Within rev-vdW-DF2, SiH$_3$SiH$_2$SiH$_2$* on acac-precovered NiSi(111) (mixed Ni–Si termination, 1.9 acac ligands/nm²) (1.54 nm² cell, acac: acetylacetonate) (remark: this method missed its lab check on clean surfaces) is found to have a formation energy relative to SiH$_4$(g) and H$_2$(g) of -0.93 eV.
An In atom (bonded to 6 O; 3.74 Å from the defect) at an O vacancy (charge 0; the missing O was bonded to 1 In, 1 Ga and 2 Zn; nearest metals Zn at 1.8 Å, In at 1.9 Å, Zn at 1.9 Å, Ga at 2.5 Å and Zn at 3.4 Å) in amorphous oxide with a metal composition of In:Ga:Zn = 1:1:2 was studied in HSE06 on r²SCAN geometries (remark: such values missed their lab check, which had only other elements; a learned potential made the glass), where its C_Q (e²qQ/h) of ¹¹⁵In equals 168 MHz.
Within PBEsol, Ni at the Σ7 (321)[-111] symmetric tilt grain boundary in bcc Mo (1.08 solute atoms per nm²) (remark: the same calculation in r2SCAN missed its lab check) is found to have a segregation energy at the most stable site, relative to the most stable site in bulk Mo (negative = bound) of -1.29 eV.
Within PBEsol (partly with r²SCAN force constants) + T-matrix and Boltzmann transport, C on N's site in beta-Si3N4 (space group P63/m) (2c (on the threefold axis) N site, charge +1, C relaxed off the site, no free-carrier scattering, averaged over directions) (remark: the same calculation in r2SCAN missed its lab check on dopants that give free carriers; the defect's scattering is probably a little low; this method makes the pure crystal's conductivity far too high; a defect's relative effect may be much too large) is found to have a defect density required to reduce the lattice thermal conductivity by 10% at 300 K of 1.8e+19 cm⁻³ and a defect density required to reduce the lattice thermal conductivity by 50% at 300 K of 3.1e+20 cm⁻³.